First-principles data

| crystal | case | functional | remark | C_Q(¹¹⁵In) [MHz] | quadrupolar asymmetry parameter η_Q |
|---|---|---|---|---|---|
| low-density amorphous InGaZnO4 (5.24 g/cm³) | In atom (bonded to 5 O; 3.38 Å from the defect) at interstitial H (charge +1; as a hydroxyl; nearest metals Zn at 2.5 Å, Zn at 2.5 Å, In at 2.8 Å, In at 2.8 Å and Ga at 2.9 Å) | DFT (r2SCAN) | such values missed their lab check, which had only other elements; a learned potential made the glass; includes a lasting rearrangement of the glass; the sign means little, as η is near 1 | -200 | 0.93 |